Relaxed structures from a DFT study of W on Si's site at the Si core of the basal 90° Shockley partial in SiC (P63mc)

They can include metastable forms and reference structures, such as a clean host or a free molecule. Learned potentials proposed many of the starting structures, and made any amorphous part.

The defect in the dipole's cell (C448Si447W, net moment 2 μB), relaxed in r2SCAN:
896
Lattice="19.5527 -20.1928 -1.5565 17.7566 20.1928 1.5522 0 0 12.3107" pbc="T T T"
Si 8.975 -2.385 -0.185
C 8.89 -5.502 -0.063
C 17.586 -17.966 -0.013
Si 19.376 -17.342 -0.008
C 19.458 -15.449 -0.01
Si 15.941 -14.796 -0.012
Si 21.246 -14.823 -0.011
C 15.972 -12.905 -0.011
C 21.285 -12.921 -0.013
Si 14.208 -12.269 -0.012
Si 19.514 -12.287 -0.011
Si 24.854 -12.31 -0.02
C 14.206 -10.397 -0.013
C 19.522 -10.395 -0.011
C 24.866 -10.398 -0.014
Si 12.429 -9.788 -0.013
Si 17.743 -9.765 -0.011
Si 23.084 -9.755 -0.012
Si 28.433 -9.762 -0.016
C 12.412 -7.914 -0.019
C 17.721 -7.872 -0.01
C 23.076 -7.845 -0.01
C 28.442 -7.833 -0.01
Si 8.882 -7.351 -0.035
Si 14.171 -7.281 -0.012
Si 19.49 -7.24 -0.01
Si 24.858 -7.199 -0.009
Si 30.236 -7.209 -0.018
C 14.13 -5.404 -0.009
C 19.437 -5.35 -0.008
C 24.829 -5.287 -0.004
C 30.263 -5.293 -0.022
Si 10.645 -4.886 -0.019
Si 5.409 -4.811 -0.021
Si 15.875 -4.748 -0.007
Si 21.202 -4.706 -0.009
Si 32.086 -4.697 -0.012
Si 26.619 -4.621 0.029
C 10.653 -3.055 -0.009
C 5.492 -2.925 -0.019
C 15.774 -2.857 0
C 21.086 -2.81 -0.012
C 32.172 -2.796 -0.017
Si 13.989 -2.254 0.003
Si 3.791 -2.238 0.011
Si 19.266 -2.197 -0.006
Si 24.641 -2.115 0.01
Si 30.383 -2.128 -0.04
C 13.784 -0.366 0.027
C 19.055 -0.312 -0.004
C 36.014 -0.305 -0.004
C 26.564 -2.687 0.088
C 4.057 -0.345 0.072
Si 5.934 0.244 0.123
Si 11.991 0.229 0.07
Si 27.166 0.542 0.366
Si 9.406 0.205 1.201
C 8.072 -3.026 1.362
Si 25.074 0.543 1.4
C 8.968 2.096 1.413
C 30.145 2.214 1.447
C 20.236 -17.98 1.534
C 22.122 -15.466 1.53
C 16.809 -15.432 1.528
Si 23.922 -14.851 1.522
Si 18.587 -14.808 1.528
C 13.334 -12.868 1.529
C 18.625 -12.912 1.527
C 23.955 -12.939 1.521
Si 16.858 -12.28 1.527
Si 22.18 -12.295 1.526
C 11.548 -10.408 1.527
C 16.86 -10.397 1.527
C 22.192 -10.394 1.527
C 27.54 -10.409 1.522
Si 9.772 -9.804 1.524
Si 15.085 -9.774 1.527
Si 20.409 -9.761 1.528
Si 25.761 -9.755 1.525
C 9.764 -7.94 1.511
C 15.064 -7.891 1.526
C 20.392 -7.861 1.529
C 25.762 -7.832 1.529
Si 11.53 -7.323 1.526
Si 16.825 -7.255 1.529
Si 22.168 -7.225 1.529
Si 27.549 -7.189 1.534
C 6.256 -5.454 1.516
C 11.509 -5.462 1.529
C 16.773 -5.37 1.531
C 22.12 -5.33 1.531
C 27.558 -5.27 1.545
Si 8.03 -4.875 1.457
Si 13.242 -4.786 1.529
Si 18.527 -4.725 1.531
Si 23.893 -4.675 1.533
Si 29.387 -4.661 1.532
C 2.89 -2.871 1.542
C 13.168 -2.895 1.541
C 18.413 -2.832 1.533
C 23.777 -2.78 1.535
C 29.459 -2.765 1.53
Si 6.373 -2.357 1.526
Si 11.396 -2.31 1.526
Si 16.61 -2.216 1.541
Si 21.939 -2.174 1.532
Si 33.119 -2.178 1.527
C 21.693 -0.291 1.53
C 33.361 -0.283 1.501
Si 19.892 0.329 1.539
Si 35.164 0.336 1.525
Si 29.943 0.353 1.493
C 14.38 2.178 1.549
C 19.718 2.221 1.54
C 24.864 2.391 1.529
Si 5.184 2.797 1.544
Si 10.752 2.757 1.515
Si 16.151 2.822 1.545
Si 21.46 2.866 1.537
Si 31.88 2.887 1.527
C 5.25 4.698 1.535
C 10.687 4.66 1.53
C 16.065 4.712 1.541
C 21.391 4.751 1.543
C 31.922 4.777 1.542
Si 7.057 5.308 1.508
Si 12.468 5.315 1.538
Si 17.835 5.355 1.542
Si 23.141 5.406 1.549
Si 28.418 5.475 1.539
C 7.078 7.23 1.526
C 12.443 7.226 1.54
C 17.796 7.251 1.542
C 23.115 7.285 1.547
C 28.418 7.34 1.535
Si 10.654 7.853 1.537
Si 16.011 7.869 1.542
Si 21.339 7.889 1.544
Si 26.645 7.924 1.546
C 10.658 9.771 1.541
C 16.006 9.764 1.543
C 21.327 9.767 1.542
C 26.64 9.783 1.538
Si 14.229 10.4 1.543
Si 19.556 10.397 1.543
Si 24.865 10.387 1.54
C 14.252 12.306 1.546
C 19.571 12.287 1.544
C 24.864 12.254 1.535
Si 16.041 12.928 1.546
Si 21.347 12.9 1.542
C 16.098 14.822 1.549
C 21.39 14.782 1.543
Si 17.893 15.449 1.549
Si 27.663 -2.099 1.599
C 11.156 -0.42 1.592
C 1.347 -0.317 1.552
C 16.391 -0.331 1.557
Si 3.154 0.303 1.568
Si 14.569 0.285 1.582
C 3.357 2.194 1.552
Si 26.604 3.007 1.565
C 26.654 4.858 1.568
C 18.007 17.345 1.556
Si 16.259 17.993 1.552
C 28.163 -0.248 1.715
C 6.746 -0.522 1.758
C 8.278 -0.526 2.471
Si 8.809 -2.357 2.905
Si 8.882 -7.338 3.045
C 8.878 -5.478 3.02
Si 10.618 -4.83 3.049
Si 24.685 -2.118 3.043
C 30.819 -0.262 3.015
C 24.415 -0.232 3.001
Si 22.553 0.362 3.049
Si 7.942 2.719 2.971
C 7.955 4.642 3.026
C 17.582 -17.964 3.068
Si 19.373 -17.341 3.07
C 19.456 -15.447 3.068
Si 15.957 -14.778 3.07
Si 21.244 -14.822 3.067
C 15.98 -12.894 3.069
C 21.284 -12.92 3.065
Si 14.211 -12.271 3.071
Si 19.513 -12.287 3.067
Si 24.856 -12.312 3.058
C 14.208 -10.399 3.069
C 19.521 -10.395 3.067
C 24.867 -10.399 3.063
Si 12.432 -9.792 3.065
Si 17.742 -9.766 3.067
Si 23.085 -9.756 3.066
Si 28.433 -9.761 3.064
C 12.418 -7.924 3.06
C 17.72 -7.873 3.068
C 23.077 -7.845 3.067
C 28.442 -7.832 3.073
Si 14.174 -7.282 3.063
Si 19.489 -7.241 3.068
Si 24.859 -7.2 3.068
Si 30.236 -7.209 3.075
C 14.133 -5.405 3.064
C 19.435 -5.351 3.07
C 24.833 -5.289 3.068
C 30.265 -5.294 3.083
Si 5.409 -4.817 3.065
Si 15.874 -4.746 3.07
Si 21.2 -4.707 3.069
Si 32.091 -4.703 3.074
Si 26.623 -4.622 3.074
C 5.497 -2.939 3.073
C 10.576 -2.935 3.056
C 15.771 -2.852 3.077
C 21.08 -2.815 3.07
C 32.187 -2.809 3.079
C 26.576 -2.688 3.077
Si 3.786 -2.247 3.081
Si 13.98 -2.247 3.085
Si 19.263 -2.199 3.073
Si 30.417 -2.124 3.071
C 13.699 -0.366 3.139
C 3.974 -0.349 3.11
C 19.045 -0.315 3.072
C 36.002 -0.302 3.076
Si 5.767 0.241 3.146
Si 0.506 0.321 3.094
Si 17.246 0.312 3.085
Si 32.563 0.358 3.053
C 6.07 2.132 3.067
C 11.661 2.12 3.086
C 17.066 2.204 3.081
C 22.342 2.247 3.08
C 27.322 2.326 3.126
C 32.714 2.254 3.079
Si 2.491 2.831 3.093
Si 13.451 2.782 3.089
Si 18.82 2.844 3.078
Si 24.055 2.932 3.099
W 29.244 2.916 3.128
Si 34.493 2.87 3.077
C 13.376 4.681 3.08
C 18.737 4.731 3.08
C 24.025 4.803 3.1
C 29.294 4.949 3.088
Si 9.759 5.279 3.064
Si 15.155 5.335 3.081
Si 20.496 5.375 3.081
Si 25.777 5.45 3.106
Si 31.08 5.45 3.082
C 9.758 7.208 3.074
C 15.121 7.238 3.081
C 20.461 7.263 3.082
C 25.767 7.316 3.092
Si 7.978 7.863 3.069
Si 13.332 7.859 3.081
Si 18.681 7.879 3.081
Si 23.991 7.907 3.085
Si 29.308 7.918 3.083
C 13.332 9.766 3.082
C 18.671 9.765 3.081
C 23.981 9.773 3.08
Si 11.553 10.417 3.081
Si 16.898 10.399 3.082
Si 22.209 10.392 3.08
C 11.569 12.34 3.084
C 16.919 12.297 3.084
C 22.216 12.272 3.08
Si 13.368 12.947 3.084
Si 18.699 12.918 3.084
Si 23.989 12.871 3.073
C 13.414 14.846 3.086
C 18.754 14.808 3.087
Si 20.54 15.428 3.085
Si 15.224 15.465 3.087
C 15.331 17.364 3.089
Si 18.913 17.979 3.095
Si 11.82 0.22 3.187
Si 27.848 0.572 3.401
Si 8.34 0.214 4.293
C 8.058 -3.006 4.496
Si 29.994 0.542 4.475
C 8.796 2.082 4.502
C 20.236 -17.978 4.608
C 22.122 -15.463 4.604
C 16.811 -15.434 4.609
Si 18.589 -14.808 4.609
Si 23.921 -14.849 4.597
C 13.321 -12.887 4.608
C 18.626 -12.912 4.607
C 23.955 -12.938 4.597
Si 16.859 -12.279 4.609
Si 22.18 -12.295 4.603
C 11.55 -10.404 4.606
C 16.861 -10.396 4.608
C 22.192 -10.394 4.604
C 27.539 -10.41 4.599
Si 9.772 -9.804 4.599
Si 15.085 -9.772 4.607
Si 20.41 -9.76 4.606
Si 25.761 -9.754 4.603
C 9.765 -7.942 4.584
C 15.063 -7.889 4.605
C 20.394 -7.859 4.607
C 25.761 -7.831 4.607
Si 11.529 -7.321 4.59
Si 16.824 -7.255 4.607
Si 22.171 -7.222 4.607
Si 27.545 -7.181 4.612
C 6.257 -5.46 4.597
C 11.508 -5.456 4.582
C 16.772 -5.37 4.609
C 22.126 -5.325 4.607
C 27.535 -5.247 4.624
Si 8.021 -4.867 4.556
Si 13.248 -4.797 4.603
Si 18.526 -4.726 4.609
Si 23.904 -4.669 4.605
Si 29.341 -4.611 4.609
C 2.893 -2.865 4.621
C 13.182 -2.917 4.612
C 18.411 -2.833 4.612
C 23.811 -2.765 4.597
C 29.341 -2.64 4.606
Si 11.415 -2.363 4.626
Si 6.377 -2.298 4.609
Si 16.611 -2.217 4.616
Si 21.951 -2.172 4.602
Si 33.129 -2.178 4.61
C 1.362 -0.317 4.641
C 16.404 -0.331 4.623
C 21.694 -0.292 4.579
C 33.361 -0.283 4.608
Si 14.595 0.287 4.64
Si 19.891 0.328 4.601
Si 35.162 0.337 4.619
Si 25.127 0.391 4.599
C 3.371 2.189 4.635
C 14.396 2.18 4.622
C 19.713 2.22 4.616
Si 10.683 2.684 4.598
Si 5.204 2.783 4.628
Si 16.158 2.825 4.62
Si 21.454 2.866 4.618
Si 31.943 2.944 4.646
C 10.654 4.619 4.609
C 5.258 4.688 4.615
C 16.07 4.714 4.619
C 21.388 4.752 4.621
C 31.947 4.814 4.623
Si 7.064 5.295 4.588
Si 12.451 5.295 4.615
Si 17.837 5.357 4.619
Si 23.135 5.419 4.627
Si 28.415 5.468 4.649
C 7.081 7.222 4.604
C 12.435 7.215 4.617
C 17.798 7.252 4.62
C 23.111 7.293 4.624
C 28.418 7.335 4.635
Si 10.652 7.854 4.614
Si 16.013 7.87 4.619
Si 21.336 7.892 4.621
Si 26.645 7.924 4.629
C 10.658 9.771 4.618
C 16.006 9.764 4.62
C 21.325 9.768 4.62
C 26.64 9.782 4.617
Si 14.23 10.403 4.62
Si 19.555 10.397 4.621
Si 24.866 10.389 4.617
C 14.252 12.309 4.623
C 19.571 12.287 4.622
C 24.866 12.258 4.612
Si 16.041 12.929 4.623
Si 21.346 12.899 4.62
C 16.097 14.824 4.626
C 21.389 14.78 4.622
Si 17.893 15.451 4.626
C 18.005 17.349 4.633
Si 16.255 17.994 4.63
Si 27.39 -2.07 4.674
C 6.595 -0.402 4.688
Si 3.182 0.298 4.667
C 24.917 2.285 4.65
Si 26.617 2.979 4.697
C 26.654 4.839 4.653
C 11.025 -0.534 4.835
C 26.926 -0.233 4.801
C 30.239 2.347 4.78
C 9.483 -0.554 5.513
Si 8.975 -2.385 5.97
C 17.597 -17.967 6.15
C 19.46 -15.449 6.147
Si 15.942 -14.796 6.146
Si 21.247 -14.823 6.145
C 15.971 -12.905 6.145
C 21.286 -12.92 6.143
Si 14.206 -12.274 6.145
Si 19.514 -12.287 6.145
Si 24.854 -12.31 6.135
C 14.205 -10.4 6.144
C 19.522 -10.395 6.145
C 24.866 -10.398 6.141
Si 12.43 -9.786 6.143
Si 17.744 -9.764 6.145
Si 23.084 -9.755 6.143
Si 28.433 -9.762 6.139
C 12.412 -7.913 6.137
C 17.721 -7.872 6.145
C 23.076 -7.845 6.145
C 28.442 -7.833 6.146
Si 8.883 -7.351 6.12
Si 14.172 -7.281 6.144
Si 19.49 -7.24 6.146
Si 24.858 -7.199 6.146
Si 30.235 -7.209 6.138
C 8.89 -5.502 6.092
C 14.13 -5.404 6.147
C 19.437 -5.35 6.147
C 30.262 -5.293 6.135
Si 10.645 -4.885 6.136
Si 5.409 -4.811 6.134
Si 15.875 -4.747 6.149
Si 21.202 -4.706 6.146
Si 32.084 -4.694 6.144
C 10.653 -3.055 6.146
C 5.492 -2.925 6.137
C 21.086 -2.811 6.143
C 32.166 -2.789 6.14
Si 19.266 -2.198 6.149
Si 30.375 -2.122 6.131
C 24.241 -0.263 6.101
C 30.634 -0.236 6.086
Si 22.491 0.351 6.128
Si 32.501 0.371 6.127
C 11.688 2.121 6.141
Si 7.954 2.723 6.09
C 7.958 4.645 6.125
Si 9.759 5.282 6.144
Si 7.978 7.863 6.146
Si 19.382 -17.342 6.151
C 24.83 -5.286 6.151
Si 26.62 -4.621 6.186
C 15.774 -2.856 6.155
C 26.567 -2.686 6.245
Si 13.989 -2.253 6.158
Si 3.791 -2.237 6.166
Si 24.644 -2.118 6.166
C 13.784 -0.366 6.182
C 4.057 -0.345 6.226
C 19.055 -0.312 6.151
C 36.014 -0.304 6.15
Si 11.991 0.229 6.226
Si 0.503 0.323 6.168
Si 17.24 0.311 6.165
C 6.101 2.141 6.183
C 17.064 2.204 6.162
C 22.329 2.245 6.157
C 32.737 2.254 6.179
C 27.514 2.357 6.226
Si 2.489 2.834 6.167
Si 13.463 2.794 6.152
Si 18.819 2.841 6.158
Si 24.042 2.937 6.166
Si 34.505 2.867 6.17
Si 29.275 2.95 6.23
C 13.38 4.688 6.155
C 18.737 4.729 6.159
C 24.019 4.806 6.162
C 29.291 4.824 6.178
Si 15.158 5.338 6.156
Si 20.496 5.374 6.16
Si 25.773 5.448 6.185
Si 31.064 5.427 6.163
C 9.759 7.21 6.151
C 15.122 7.24 6.157
C 20.46 7.263 6.16
C 25.764 7.314 6.17
Si 13.333 7.858 6.155
Si 18.681 7.879 6.159
Si 23.989 7.906 6.164
Si 29.309 7.928 6.165
C 13.333 9.763 6.157
C 18.671 9.765 6.16
C 23.981 9.773 6.157
Si 11.555 10.412 6.158
Si 16.897 10.399 6.16
Si 22.209 10.392 6.158
C 11.575 12.329 6.162
C 16.918 12.297 6.162
C 22.216 12.271 6.158
Si 13.37 12.945 6.164
Si 18.699 12.919 6.161
Si 23.99 12.868 6.153
C 13.42 14.844 6.168
C 18.754 14.809 6.164
Si 20.54 15.431 6.163
Si 15.226 15.464 6.166
C 15.337 17.363 6.17
Si 18.915 17.98 6.175
Si 5.934 0.244 6.278
Si 27.177 0.538 6.53
Si 9.406 0.205 7.357
C 8.072 -3.026 7.518
Si 8.03 -4.875 7.612
Si 25.08 0.535 7.558
C 8.968 2.096 7.568
C 20.243 -17.981 7.69
C 22.124 -15.465 7.685
C 16.809 -15.433 7.684
Si 23.923 -14.85 7.677
Si 18.588 -14.808 7.684
C 13.325 -12.882 7.685
C 18.625 -12.912 7.683
C 23.955 -12.939 7.677
Si 16.857 -12.281 7.683
Si 22.18 -12.295 7.681
C 11.549 -10.408 7.683
C 16.861 -10.398 7.683
C 22.192 -10.394 7.682
C 27.54 -10.409 7.677
Si 9.772 -9.804 7.679
Si 15.085 -9.775 7.683
Si 20.409 -9.761 7.684
Si 25.761 -9.755 7.68
C 9.765 -7.94 7.667
C 15.064 -7.892 7.681
C 20.392 -7.861 7.685
C 25.762 -7.833 7.684
Si 11.53 -7.322 7.681
Si 16.825 -7.256 7.684
Si 22.168 -7.225 7.684
Si 27.549 -7.19 7.689
C 6.257 -5.454 7.671
C 11.509 -5.462 7.684
C 16.773 -5.37 7.687
C 22.119 -5.331 7.686
C 27.557 -5.271 7.701
Si 13.242 -4.785 7.684
Si 18.527 -4.726 7.686
Si 23.893 -4.677 7.688
Si 29.385 -4.662 7.689
C 2.891 -2.871 7.697
C 13.168 -2.895 7.696
C 18.413 -2.833 7.688
C 23.776 -2.782 7.689
C 29.454 -2.767 7.69
Si 6.373 -2.357 7.681
Si 11.396 -2.31 7.681
Si 16.61 -2.216 7.696
Si 21.939 -2.175 7.687
Si 33.12 -2.178 7.683
C 11.156 -0.42 7.747
C 1.348 -0.317 7.706
C 16.391 -0.331 7.712
C 21.693 -0.293 7.683
C 33.364 -0.286 7.657
Si 3.155 0.303 7.723
Si 14.569 0.285 7.737
Si 19.892 0.328 7.694
Si 35.167 0.335 7.681
Si 29.928 0.388 7.687
C 3.358 2.195 7.706
C 14.379 2.178 7.704
C 19.716 2.22 7.698
C 30.089 2.283 7.746
C 24.905 2.387 7.707
Si 5.185 2.797 7.699
Si 10.752 2.757 7.67
Si 16.15 2.822 7.7
Si 21.457 2.866 7.697
Si 31.867 2.892 7.708
C 5.251 4.698 7.691
C 10.687 4.66 7.685
C 16.065 4.712 7.696
C 21.389 4.751 7.7
C 26.661 4.85 7.73
C 31.922 4.778 7.701
Si 7.058 5.308 7.663
Si 12.468 5.315 7.694
Si 17.834 5.356 7.697
Si 23.139 5.408 7.707
Si 28.423 5.463 7.711
C 7.078 7.23 7.682
C 12.443 7.226 7.695
C 17.796 7.251 7.697
C 23.114 7.286 7.703
C 28.423 7.327 7.702
Si 10.654 7.853 7.692
Si 16.011 7.87 7.697
Si 21.338 7.89 7.699
Si 26.648 7.92 7.705
C 10.658 9.771 7.696
C 16.006 9.764 7.698
C 21.327 9.767 7.697
C 26.643 9.78 7.694
Si 14.229 10.4 7.698
Si 19.556 10.397 7.698
Si 24.866 10.386 7.695
C 14.252 12.306 7.702
C 19.571 12.288 7.699
C 24.865 12.253 7.69
Si 16.041 12.928 7.701
Si 21.347 12.9 7.697
C 16.097 14.823 7.704
C 21.39 14.782 7.698
Si 17.893 15.449 7.705
C 18.007 17.346 7.711
Si 16.258 17.993 7.708
Si 27.662 -2.096 7.763
Si 26.657 2.994 7.759
C 6.746 -0.522 7.914
C 28.157 -0.241 7.898
C 8.278 -0.526 8.627
Si 8.809 -2.356 9.061
Si 7.943 2.719 9.127
C 17.589 -17.966 9.219
Si 19.376 -17.342 9.224
C 19.457 -15.448 9.223
Si 15.951 -14.783 9.224
Si 21.244 -14.822 9.222
C 15.977 -12.898 9.223
C 21.284 -12.92 9.22
Si 14.208 -12.277 9.225
Si 19.513 -12.287 9.222
Si 24.856 -12.312 9.213
C 14.207 -10.403 9.223
C 19.521 -10.395 9.222
C 24.867 -10.399 9.219
Si 12.433 -9.791 9.22
Si 17.742 -9.766 9.223
Si 23.085 -9.756 9.221
Si 28.433 -9.762 9.219
C 12.419 -7.923 9.215
C 17.72 -7.874 9.223
C 23.077 -7.845 9.223
C 28.442 -7.833 9.229
Si 8.882 -7.338 9.201
Si 14.174 -7.282 9.218
Si 19.489 -7.241 9.224
Si 24.859 -7.2 9.223
Si 30.236 -7.21 9.23
C 8.879 -5.478 9.175
C 14.134 -5.405 9.219
C 19.435 -5.352 9.226
C 24.832 -5.29 9.224
C 30.264 -5.295 9.239
Si 5.41 -4.817 9.22
Si 10.618 -4.83 9.205
Si 15.874 -4.745 9.226
Si 21.2 -4.708 9.225
Si 32.09 -4.702 9.23
Si 26.622 -4.623 9.23
C 5.497 -2.939 9.228
C 10.575 -2.935 9.211
C 15.771 -2.852 9.232
C 21.08 -2.816 9.224
C 32.186 -2.808 9.234
C 26.571 -2.69 9.233
Si 3.786 -2.247 9.236
Si 13.98 -2.247 9.24
Si 19.263 -2.199 9.228
Si 24.682 -2.12 9.198
Si 30.415 -2.119 9.225
C 19.045 -0.315 9.226
C 30.825 -0.258 9.168
C 36.007 -0.305 9.23
C 24.408 -0.237 9.154
Si 0.509 0.321 9.249
Si 17.245 0.311 9.24
Si 22.551 0.36 9.202
Si 32.569 0.356 9.208
C 6.071 2.132 9.223
C 11.661 2.12 9.241
C 17.064 2.204 9.236
C 22.347 2.248 9.234
C 32.721 2.251 9.236
Si 2.495 2.831 9.249
Si 13.451 2.782 9.244
Si 18.816 2.844 9.233
Si 34.495 2.869 9.235
C 7.955 4.642 9.181
C 13.376 4.681 9.235
C 18.735 4.731 9.235
C 29.298 4.851 9.242
Si 9.759 5.279 9.22
Si 15.155 5.335 9.237
Si 20.494 5.376 9.236
Si 31.07 5.435 9.24
C 9.758 7.208 9.23
C 15.121 7.238 9.236
C 20.459 7.264 9.237
C 25.766 7.315 9.246
Si 7.978 7.863 9.224
Si 13.332 7.859 9.236
Si 18.68 7.879 9.236
Si 23.99 7.907 9.241
Si 29.31 7.921 9.24
C 13.332 9.765 9.238
C 18.67 9.766 9.237
C 23.982 9.773 9.235
Si 11.553 10.417 9.236
Si 16.897 10.399 9.237
Si 22.209 10.393 9.236
C 11.569 12.34 9.24
C 16.919 12.297 9.239
C 22.216 12.272 9.235
Si 13.367 12.948 9.239
Si 18.699 12.918 9.239
Si 23.99 12.87 9.229
C 13.414 14.847 9.241
C 18.755 14.808 9.242
Si 20.54 15.428 9.24
Si 15.224 15.465 9.243
C 15.332 17.363 9.244
C 13.699 -0.365 9.294
C 3.974 -0.349 9.266
Si 5.767 0.241 9.302
Si 11.82 0.22 9.342
C 27.523 2.378 9.303
Si 24.063 2.932 9.254
Si 29.276 2.998 9.257
C 24.024 4.804 9.255
Si 25.777 5.449 9.262
Si 18.914 17.979 9.25
Si 27.876 0.565 9.601
Si 8.34 0.214 10.448
Si 29.975 0.531 10.624
C 9.765 -7.942 10.739
Si 11.529 -7.321 10.745
C 11.508 -5.456 10.737
Si 8.021 -4.867 10.711
C 8.058 -3.005 10.651
C 21.691 -0.293 10.733
C 8.796 2.082 10.658
Si 7.065 5.294 10.743
C 20.236 -17.979 10.764
C 22.122 -15.464 10.759
C 16.809 -15.435 10.761
Si 18.587 -14.809 10.763
Si 23.921 -14.849 10.752
C 13.321 -12.888 10.764
C 18.625 -12.913 10.762
C 23.954 -12.938 10.752
Si 16.858 -12.281 10.762
Si 22.18 -12.295 10.758
C 11.55 -10.404 10.757
C 16.86 -10.397 10.762
C 22.192 -10.394 10.76
C 27.539 -10.411 10.755
Si 9.772 -9.805 10.754
Si 15.085 -9.772 10.76
Si 20.41 -9.76 10.761
Si 25.761 -9.754 10.758
C 15.063 -7.889 10.759
C 20.393 -7.86 10.762
C 25.761 -7.831 10.763
Si 16.824 -7.255 10.762
Si 22.17 -7.223 10.762
Si 27.544 -7.181 10.767
C 6.257 -5.46 10.752
C 16.772 -5.37 10.764
C 22.126 -5.325 10.763
C 27.534 -5.248 10.779
Si 13.248 -4.797 10.759
Si 18.526 -4.726 10.765
Si 23.904 -4.669 10.761
Si 29.339 -4.612 10.762
C 2.893 -2.865 10.777
C 13.182 -2.917 10.768
C 18.411 -2.833 10.767
C 23.809 -2.766 10.753
C 29.337 -2.642 10.756
Si 11.415 -2.363 10.781
Si 6.377 -2.298 10.764
Si 16.611 -2.217 10.772
Si 21.949 -2.173 10.756
Si 33.133 -2.18 10.764
Si 27.38 -2.066 10.827
C 6.595 -0.402 10.843
C 1.363 -0.318 10.797
C 16.405 -0.331 10.778
C 33.37 -0.289 10.759
Si 3.182 0.298 10.823
Si 14.595 0.287 10.795
Si 19.889 0.328 10.755
Si 35.166 0.335 10.772
Si 25.115 0.388 10.753
C 3.373 2.189 10.791
C 14.395 2.18 10.778
C 19.71 2.22 10.768
C 24.949 2.287 10.784
C 30.147 2.384 10.765
Si 10.683 2.684 10.754
Si 5.205 2.782 10.784
Si 16.157 2.825 10.775
Si 21.449 2.866 10.767
Si 31.898 2.933 10.773
Si 26.66 2.976 10.825
C 10.654 4.619 10.765
C 5.258 4.688 10.771
C 16.069 4.714 10.774
C 21.386 4.753 10.773
C 26.657 4.838 10.803
C 31.941 4.807 10.776
Si 12.451 5.295 10.771
Si 17.837 5.357 10.774
Si 23.132 5.421 10.779
Si 28.423 5.45 10.788
C 7.081 7.222 10.759
C 12.435 7.215 10.772
C 17.797 7.252 10.775
C 23.109 7.295 10.778
C 28.423 7.318 10.779
Si 10.652 7.854 10.769
Si 16.012 7.87 10.775
Si 21.335 7.893 10.776
Si 26.649 7.918 10.781
C 10.658 9.771 10.773
C 16.006 9.765 10.776
C 21.325 9.769 10.775
C 26.643 9.778 10.771
Si 14.229 10.403 10.775
Si 19.555 10.398 10.776
Si 24.867 10.387 10.772
C 14.252 12.309 10.777
C 19.57 12.287 10.777
C 24.867 12.257 10.767
Si 16.041 12.929 10.778
Si 21.346 12.899 10.775
C 16.097 14.823 10.78
C 21.389 14.78 10.777
Si 17.893 15.45 10.781
C 18.007 17.348 10.788
Si 16.257 17.992 10.785
C 11.025 -0.534 10.991
C 26.891 -0.232 10.952
C 9.483 -0.554 11.668
C 30.66 -0.253 12.209
Si 7.954 2.723 12.246
C 24.231 -0.261 12.257
Si 0.502 0.322 12.324
Si 17.24 0.311 12.32
Si 22.486 0.351 12.282
Si 32.505 0.364 12.274
C 6.101 2.141 12.339
C 11.688 2.121 12.297
C 17.064 2.204 12.317
C 22.326 2.246 12.298
C 32.724 2.251 12.298
Si 2.489 2.834 12.323
Si 13.463 2.794 12.308
Si 18.819 2.841 12.312
Si 24.038 2.939 12.294
Si 29.27 2.941 12.305
Si 34.496 2.866 12.308
C 7.959 4.645 12.281
C 13.38 4.688 12.31
C 18.737 4.729 12.314
C 24.018 4.808 12.308
C 29.292 4.818 12.325
Si 9.759 5.282 12.299
Si 15.158 5.338 12.311
Si 20.496 5.374 12.314
Si 31.062 5.424 12.317
Si 25.772 5.452 12.331
C 9.759 7.21 12.307
C 15.123 7.24 12.313
C 20.46 7.263 12.315
C 25.763 7.317 12.32
Si 7.978 7.862 12.301
Si 13.333 7.858 12.31
Si 18.681 7.879 12.315
Si 23.988 7.907 12.317
Si 29.309 7.927 12.313
C 13.333 9.763 12.313
C 18.671 9.765 12.315
C 23.981 9.773 12.312
Si 11.555 10.412 12.313
Si 16.897 10.399 12.315
Si 22.209 10.392 12.313
C 11.575 12.329 12.317
C 16.918 12.297 12.317
C 22.216 12.272 12.313
Si 13.37 12.944 12.318
Si 18.699 12.919 12.317
Si 23.99 12.868 12.308
C 13.42 14.842 12.322
C 18.754 14.809 12.319
Si 20.54 15.431 12.318
Si 15.228 15.463 12.321
C 15.34 17.36 12.324
Si 18.915 17.98 12.33
C 27.506 2.36 12.378
